First-principles data

| formula | symmetry | functional | remark | result |
|---|---|---|---|---|
| CaMg2Cu2 | P-1 | MACE-MPA-0 (machine-learned potential) | - | G_H 17.93 GPa; Hill-averaged Young's modulus 46.57 GPa; ν_VRH 0.299; polycrystalline longitudinal sound velocity 4.360 km s⁻¹; S-wave velocity of the polycrystalline material 2.335 km s⁻¹; θ_D^el 277.9 K |
| Be3Mn4Si3O12S | P-43n | HSE06 | not the ground state | G_H 49.32 GPa; Hill-averaged Young's modulus 130.6 GPa; elastic modulus C11 177.8 GPa; elastic modulus C12 96.95 GPa; elastic modulus C44 56.34 GPa; maximum local spin moment 4.331 Bohr magnetons |
| Au3RbSe2 | P-3m1 | SG4 | - | G_H 7.23 GPa; Hill-averaged Young's modulus 18.36 GPa; elastic modulus C11 29.35 GPa; elastic modulus C12 12.70 GPa; elastic modulus C13 9.99 GPa; elastic modulus C33 11.75 GPa |
| CdH10K6Zn | I-42m | PET-OMAD-S (machine-learned potential) | - | G_H 12.11 GPa; Hill-averaged Young's modulus 29.14 GPa; highest Γ-point phonon frequency of the simulation cell 1493 cm-1; ν_VRH 0.203; polycrystalline longitudinal sound velocity 3.824 km s⁻¹; S-wave velocity of the polycrystalline material 2.335 km s⁻¹ |
| AlO6Sb2Sc | R3m | SevenNet-l3i5+D3(BJ) (machine-learned potential) | - | G_H 39.30 GPa; Hill-averaged Young's modulus 103.4 GPa; elastic modulus C11 198.0 GPa; elastic modulus C12 98.39 GPa; elastic modulus C13 34.00 GPa; elastic modulus C33 144.7 GPa |
| MoW8 | I4/mmm | PET-OMat-S (machine-learned potential) | - | G_H 139.8 GPa; Hill-averaged Young's modulus 361.1 GPa; elastic modulus C11 487.3 GPa; elastic modulus C12 188.9 GPa; elastic modulus C13 188.2 GPa; elastic modulus C33 487.8 GPa |
| CdHgGeSiP4 | I-4 | HSE06 | - | G_H 43.40 GPa; Hill-averaged Young's modulus 110.1 GPa; elastic modulus C11 122.7 GPa; elastic modulus C12 58.16 GPa; elastic modulus C13 61.07 GPa; elastic modulus C33 108.9 GPa |
| Ba6GeO2Sn | Fm-3m | r2SCAN | - | G_H 27.96 GPa; Hill-averaged Young's modulus 68.48 GPa; ν_VRH 0.224; polycrystalline longitudinal sound velocity 3.798 km s⁻¹; S-wave velocity of the polycrystalline material 2.264 km s⁻¹; θ_D^el 235.3 K |